Computed values

Compound & Symmetry & measured & Functional & Remark & E$_{form}$ [eV per atom] \\
\hline
ScCo$_6$InN$_2$ & P4/mmm & - & RPBE & doubtful: it includes the strain energy of another functional's geometry & 0.0 \\
Zn$_4$Se$_3$Te & P3m1 & - & GGA-PBE & doubtful: it includes the strain energy of another functional's geometry & -0.6 \\
Ti$_3$Hf$_2$Nb$_3$Si$_8$ & Pmm2 & - & GGA-PBEsol & doubtful: it includes the strain energy of another functional's geometry & -0.5 \\
TaNbMoP$_3$ & P3m1 & - & GGA-PBEsol & - & -0.9 \\
Mo$_3$TaS$_8$ & P$\bar{6}$m2 & - & GGA-PBE & doubtful: it includes the strain energy of another functional's geometry & -0.9 \\
Ge$_2$Si$_3$C$_3$Sn$_2$ & R3m & - & rev-vdW-DF2 & - & 0.3 \\
GaSb & Pa$\bar{3}$ & GaSb (F-43m): formation enthalpy = -41.8 kJ/mol (298 K) & LDA & doubtful: it includes the strain energy of another functional's geometry & 0.0 \\
InAlPBi & Pmm2 & - & revPBE+D3(BJ) & - & 0.0 \\
Rb2ZnSeSO6 & R-3m & - & GGA-PBEsol & - & -1.5 \\
Ni$_3$Cd$_2$Ga & P4/mmm & - & MACE-MPA-0 (machine-learned potential) & - & -0.1 \\
NaOH & R3m & NaOH (Cmcm): formation enthalpy = -427 kJ/mol (298 K) & PBEsol+D3 & - & -1.4 \\
CdI2-type FeBr$_2$ & - & formation enthalpy = -251.1 kJ/mol, or -0.8675 eV/atom (CdI2 type) & vdW-DF & - & -0.8 \\
Mn$_2$SbCl & P$\bar{6}$m2 & - & MACE-MPA-0 (machine-learned potential) & - & -0.1 \\
MgGeO$_2$ & C2/m & - & RPBE & doubtful: it includes the strain energy of another functional's geometry & -1.5 \\
CdHgTe$_2$ & P4/mmm & - & MACE-MPA-0 (machine-learned potential) & - & -0.2 \\
Cd$_2$Zn$_3$S$_3$Se$_2$ & R3m & - & PET-OMAD-S (machine-learned potential) & - & -0.7 \\